Simulation summary

a Si vacancy with added 2 H near the interface of nitrided SiO2 on 4H-SiC(11-20) (2.2 Å into the 4H-SiC from interface 1) was studied in HISS (remark: one site in one model; a broken-symmetry spin state; the same calculation in HSE06 missed its lab check), where its defect level (0/-1) above EV of 4H-SiC equals 1.90 eV.